formula	system	functional	remark	result
an isolated pair of neutral Pd and Hf atoms	lowest electronic state found, relative to the separate atoms	scalar-relativistic Hartree-Fock	not checked against measurements; lacks spin-orbit coupling, which matters here	two-body interaction energy at 1.8 Å separation 3.986 eV; two-body interaction energy at 2 Å separation 0.844 eV; two-body interaction energy at 2.2 Å separation -0.202 eV
free pair of neutral helium and platinum atoms	lowest-energy state found, with respect to the isolated atoms	scalar-relativistic PBE0	not checked against measurements	two-body interaction energy at 0.35 Å separation 701.9 eV; two-body interaction energy at 0.4 Å separation 493.9 eV; two-body interaction energy at 0.45 Å separation 353.5 eV; two-body interaction energy at 0.5 Å separation 256.8 eV
free pair of neutral lithium and fluorine atoms	lowest-energy state found, with respect to the isolated atoms	scalar-relativistic MP2	not checked against measurements	two-body interaction energy at 0.4 Å separation 140.6 eV; two-body interaction energy at 0.45 Å separation 105.2 eV; two-body interaction energy at 0.5 Å separation 81.86 eV; two-body interaction energy at 0.6 Å separation 53.63 eV; two-body interaction energy at 0.7 Å separation 33.16 eV; two-body interaction energy at 0.8 Å separation 18.25 eV
free pair of neutral argon and yttrium atoms	lowest-energy state found, with respect to the isolated atoms	scalar-relativistic CCSD(T)	not checked against measurements	two-body interaction energy at 1.4 Å separation 32.75 eV; two-body interaction energy at 1.5 Å separation 23.21 eV; two-body interaction energy at 1.6 Å separation 16.43 eV; two-body interaction energy at 1.8 Å separation 8.149 eV; two-body interaction energy at 2 Å separation 3.996 eV; two-body interaction energy at 2.2 Å separation 2.054 eV
an isolated pair of neutral Sn and W atoms	lowest electronic state found, relative to the separate atoms	scalar-relativistic ωB97M-V	not checked against measurements; lacks spin-orbit coupling, which matters here	two-body interaction energy at 1.8 Å separation 8.522 eV; two-body interaction energy at 2 Å separation 2.297 eV; two-body interaction energy at 2.2 Å separation -0.484 eV; two-body interaction energy at 2.4 Å separation -1.718 eV
free pair of neutral aluminum and cobalt atoms	lowest-energy state found, with respect to the isolated atoms	scalar-relativistic ωB97M-V	not checked against measurements	two-body interaction energy at 0.15 Å separation 11782.7 eV; two-body interaction energy at 0.2 Å separation 6743.1 eV; two-body interaction energy at 0.25 Å separation 4306.8 eV; two-body interaction energy at 0.3 Å separation 2827.1 eV; two-body interaction energy at 0.35 Å separation 1902.7 eV; two-body interaction energy at 0.4 Å separation 1324.7 eV
free pair of neutral hydrogen and ruthenium atoms	lowest-energy state found, with respect to the isolated atoms	scalar-relativistic MP2	not checked against measurements	two-body interaction energy at 0.25 Å separation 580.8 eV; two-body interaction energy at 0.3 Å separation 400.9 eV; two-body interaction energy at 0.35 Å separation 284.6 eV; two-body interaction energy at 0.4 Å separation 204.5 eV; two-body interaction energy at 0.45 Å separation 148.0 eV; two-body interaction energy at 0.5 Å separation 107.8 eV
free pair of neutral neon and silver atoms	lowest-energy state found, with respect to the isolated atoms	scalar-relativistic CCSD(T)	not checked against measurements	two-body interaction energy at 0.2 Å separation 8730.0 eV; two-body interaction energy at 0.25 Å separation 5370.8 eV; two-body interaction energy at 0.3 Å separation 3511.0 eV; two-body interaction energy at 0.35 Å separation 2426.7 eV; two-body interaction energy at 0.4 Å separation 1747.5 eV; two-body interaction energy at 0.45 Å separation 1274.0 eV
free pair of neutral helium and molybdenum atoms	lowest-energy state found, with respect to the isolated atoms	scalar-relativistic PBE0	not checked against measurements	two-body interaction energy at 2.2 Å separation 0.392 eV; two-body interaction energy at 2.4 Å separation 0.250 eV; two-body interaction energy at 2.6 Å separation 0.160 eV; two-body interaction energy at 2.8 Å separation 0.101 eV; two-body interaction energy at 3 Å separation 0.063 eV
free pair of neutral magnesium and tantalum atoms	lowest-energy state found, with respect to the isolated atoms	scalar-relativistic r²SCAN	not checked against measurements; lacks spin-orbit coupling, which matters here	two-body interaction energy at 2.6 Å separation -0.588 eV
free pair of neutral nitrogen and scandium atoms	lowest-energy state found, with respect to the isolated atoms	scalar-relativistic Hartree-Fock	not checked against measurements; the basis may hold a barely bound electron too tightly	two-body interaction energy at 0.5 Å separation 391.3 eV
free pair of neutral lanthanum and thallium atoms	lowest-energy state found, with respect to the isolated atoms	scalar-relativistic ωB97M-V	not checked against measurements; lacks spin-orbit coupling, which matters here	two-body interaction energy at 2 Å separation 7.293 eV; two-body interaction energy at 2.2 Å separation 2.810 eV; two-body interaction energy at 2.4 Å separation 0.726 eV; two-body interaction energy at 2.6 Å separation -0.286 eV; two-body interaction energy at 2.8 Å separation -0.834 eV
an isolated pair of neutral Be and Ge atoms	lowest electronic state found, relative to the separate atoms	scalar-relativistic Hartree-Fock	not checked against measurements	two-body interaction energy at 0.35 Å separation 738.6 eV; two-body interaction energy at 0.4 Å separation 540.3 eV; two-body interaction energy at 0.45 Å separation 402.7 eV; two-body interaction energy at 0.5 Å separation 301.2 eV; two-body interaction energy at 0.6 Å separation 170.9 eV; two-body interaction energy at 0.7 Å separation 101.7 eV
free pair of neutral scandium and tin atoms	lowest-energy state found, with respect to the isolated atoms	scalar-relativistic CCSD(T)	not checked against measurements	two-body interaction energy at 0.7 Å separation 598.8 eV; two-body interaction energy at 0.8 Å separation 368.8 eV; two-body interaction energy at 0.9 Å separation 239.2 eV; two-body interaction energy at 1 Å separation 160.7 eV; two-body interaction energy at 1.1 Å separation 109.7 eV; two-body interaction energy at 1.2 Å separation 75.00 eV
free pair of neutral chromium and technetium atoms	lowest-energy state found, with respect to the isolated atoms	scalar-relativistic MP2	not checked against measurements; less sure, as one determinant describes the pair poorly; far from CCSD(T), as second order isn't enough	two-body interaction energy at 1.4 Å separation 0.054 eV; two-body interaction energy at 1.5 Å separation -3.753 eV
free pair of neutral bromine and tungsten atoms	lowest-energy state found, with respect to the isolated atoms	scalar-relativistic LDA	not checked against measurements	two-body interaction energy at 0.35 Å separation 8824.6 eV; two-body interaction energy at 0.4 Å separation 6023.7 eV; two-body interaction energy at 0.45 Å separation 4245.8 eV; two-body interaction energy at 0.5 Å separation 3043.3 eV; two-body interaction energy at 0.6 Å separation 1589.2 eV; two-body interaction energy at 0.7 Å separation 884.6 eV
free pair of neutral selenium and platinum atoms	lowest-energy state found, with respect to the isolated atoms	scalar-relativistic r²SCAN	not checked against measurements; lacks spin-orbit coupling, which matters here	two-body interaction energy at 1.1 Å separation 129.8 eV; two-body interaction energy at 1.2 Å separation 79.15 eV; two-body interaction energy at 1.3 Å separation 47.60 eV; two-body interaction energy at 1.4 Å separation 27.71 eV; two-body interaction energy at 1.5 Å separation 15.05 eV; two-body interaction energy at 1.6 Å separation 7.009 eV
an isolated pair of neutral Al and Ta atoms	lowest electronic state found, relative to the separate atoms	scalar-relativistic CCSD(T)	not checked against measurements; lacks spin-orbit coupling, which matters here; less sure, as one determinant describes the pair poorly	two-body interaction energy at 2 Å separation 0.512 eV
free pair of neutral iron and cobalt atoms	lowest-energy state found, with respect to the isolated atoms	scalar-relativistic Hartree-Fock	not checked against measurements	two-body interaction energy at 2 Å separation 2.819 eV
free pair of neutral oxygen and neon atoms	lowest-energy state found, with respect to the isolated atoms	scalar-relativistic MP2	not checked against measurements	two-body interaction energy at 1.3 Å separation 4.966 eV; two-body interaction energy at 1.4 Å separation 4.034 eV; two-body interaction energy at 1.5 Å separation 3.292 eV; two-body interaction energy at 1.6 Å separation 2.168 eV; two-body interaction energy at 1.8 Å separation 0.925 eV; two-body interaction energy at 2 Å separation 0.383 eV
free pair of neutral potassium and rubidium atoms	lowest-energy state found, with respect to the isolated atoms	scalar-relativistic ωB97M-V	not checked against measurements	two-body interaction energy at 0.6 Å separation 751.5 eV; two-body interaction energy at 0.7 Å separation 474.6 eV; two-body interaction energy at 0.8 Å separation 314.8 eV; two-body interaction energy at 0.9 Å separation 212.2 eV; two-body interaction energy at 1 Å separation 144.2 eV; two-body interaction energy at 1.1 Å separation 100.2 eV
free pair of neutral gallium and cadmium atoms	lowest-energy state found, with respect to the isolated atoms	scalar-relativistic ωB97M-V	not checked against measurements	two-body interaction energy at 1.3 Å separation 44.10 eV; two-body interaction energy at 1.4 Å separation 28.89 eV; two-body interaction energy at 1.5 Å separation 18.99 eV; two-body interaction energy at 1.6 Å separation 12.57 eV; two-body interaction energy at 1.8 Å separation 5.505 eV; two-body interaction energy at 2 Å separation 2.306 eV
free pair of neutral neon and bromine atoms	lowest-energy state found, with respect to the isolated atoms	scalar-relativistic Hartree-Fock	not checked against measurements	two-body interaction energy at 0.45 Å separation 975.2 eV; two-body interaction energy at 0.5 Å separation 726.9 eV; two-body interaction energy at 0.6 Å separation 428.3 eV; two-body interaction energy at 0.7 Å separation 254.5 eV; two-body interaction energy at 0.8 Å separation 150.5 eV; two-body interaction energy at 0.9 Å separation 90.88 eV
free pair of neutral nitrogen and lead atoms	lowest-energy state found, with respect to the isolated atoms	scalar-relativistic CCSD(T)	not checked against measurements; lacks spin-orbit coupling, which matters here	two-body interaction energy at 1.4 Å separation 7.808 eV; two-body interaction energy at 1.5 Å separation 3.270 eV; two-body interaction energy at 1.6 Å separation 0.545 eV; two-body interaction energy at 1.8 Å separation -1.725 eV
free pair of neutral helium and chlorine atoms	lowest-energy state found, with respect to the isolated atoms	scalar-relativistic MP2	not checked against measurements	two-body interaction energy at 0.05 Å separation 7008.4 eV; two-body interaction energy at 0.07 Å separation 4487.6 eV; two-body interaction energy at 0.1 Å separation 2682.2 eV; two-body interaction energy at 0.125 Å separation 1892.1 eV; two-body interaction energy at 0.15 Å separation 1402.1 eV; two-body interaction energy at 0.2 Å separation 857.7 eV
free pair of neutral nickel and iodine atoms	lowest-energy state found, with respect to the isolated atoms	scalar-relativistic CCSD(T)	not checked against measurements	two-body interaction energy at 0.3 Å separation 9112.1 eV; two-body interaction energy at 0.9 Å separation 259.0 eV; two-body interaction energy at 1 Å separation 157.0 eV; two-body interaction energy at 1.1 Å separation 96.44 eV; two-body interaction energy at 1.2 Å separation 60.46 eV; two-body interaction energy at 1.3 Å separation 38.18 eV
an isolated pair of neutral Be and Ni atoms	lowest electronic state found, relative to the separate atoms	scalar-relativistic r²SCAN	not checked against measurements	two-body interaction energy at 0.1 Å separation 8025.4 eV; two-body interaction energy at 0.125 Å separation 5603.4 eV; two-body interaction energy at 0.15 Å separation 4091.8 eV; two-body interaction energy at 0.2 Å separation 2349.6 eV; two-body interaction energy at 0.25 Å separation 1440.6 eV; two-body interaction energy at 0.3 Å separation 933.2 eV
free pair of neutral bromine and zirconium atoms	lowest-energy state found, with respect to the isolated atoms	scalar-relativistic PBE0	not checked against measurements	two-body interaction energy at 2.2 Å separation -3.669 eV
free pair of neutral lithium and lutetium atoms	lowest-energy state found, with respect to the isolated atoms	scalar-relativistic PBE0	not checked against measurements	two-body interaction energy at 0.9 Å separation 49.71 eV; two-body interaction energy at 1 Å separation 32.65 eV; two-body interaction energy at 1.1 Å separation 21.60 eV; two-body interaction energy at 1.2 Å separation 14.44 eV; two-body interaction energy at 1.3 Å separation 9.806 eV; two-body interaction energy at 1.4 Å separation 6.783 eV
pair of neutral Co atoms in vacuum	lowest-energy state found, with respect to the isolated atoms	scalar-relativistic r²SCAN	not checked against measurements	two-body interaction energy at 0.25 Å separation 7821.5 eV; two-body interaction energy at 0.3 Å separation 5049.6 eV; two-body interaction energy at 0.35 Å separation 3439.6 eV; two-body interaction energy at 0.4 Å separation 2421.0 eV; two-body interaction energy at 0.45 Å separation 1658.0 eV; two-body interaction energy at 0.5 Å separation 1152.2 eV
free pair of neutral tin and rhenium atoms	lowest-energy state found, with respect to the isolated atoms	scalar-relativistic ωB97M-V	not checked against measurements; lacks spin-orbit coupling, which matters here	two-body interaction energy at 1.1 Å separation 186.4 eV; two-body interaction energy at 1.2 Å separation 122.1 eV; two-body interaction energy at 1.3 Å separation 80.49 eV; two-body interaction energy at 1.4 Å separation 53.54 eV; two-body interaction energy at 1.5 Å separation 35.47 eV; two-body interaction energy at 1.6 Å separation 23.40 eV
free pair of neutral sulfur and ruthenium atoms	lowest-energy state found, with respect to the isolated atoms	scalar-relativistic LDA	not checked against measurements	two-body interaction energy at 1.2 Å separation 33.75 eV; two-body interaction energy at 1.3 Å separation 18.25 eV; two-body interaction energy at 1.4 Å separation 8.587 eV; two-body interaction energy at 1.5 Å separation 2.559 eV; two-body interaction energy at 1.6 Å separation -1.120 eV; two-body interaction energy at 1.8 Å separation -4.520 eV